silicon-doped GaSb (F-43m) with a dopant concentration of 2.7×10²⁰ atoms/cm³ (1.56% of the antimony replaced), periodically repeated neutral impurities, r2SCAN+rVV10 lattice of the pure host by r²SCAN (remark: not checked against measurements) => spin-orbit correction to the Fermi level's depth below the valence band maximum of the undoped host with rigid bands at the same hole density 0.139 eV
2H-stacked WS2 (P63/mmc) in which antimony substitutes for 1% of the sulfur atoms (impurity density 3.7×10²⁰ cm⁻³), neutral impurities arranged periodically in the bulk layered host, at the pure host's r2SCAN+rVV10 lattice constants by r2SCAN on r2SCAN+rVV10 geometries (remark: not checked against measurements) => spin-orbit correction to the Fermi level's depth below the valence band maximum of the undoped host with rigid bands at the same hole density -0.001 eV
HfS2 (P-3m1) with Cl on 5.56% of the S sites (1.7×10²¹ cm⁻³), bulk layered crystal, periodic array of neutral dopants, at the undoped r2SCAN+rVV10 lattice by r2SCAN on r2SCAN+rVV10 geometries (remark: not checked against measurements) => Δ(EF − E_CBM) on switching on spin-orbit coupling for the pristine host in the rigid-band approximation (RBA) at the same n-type carrier density 0.000 eV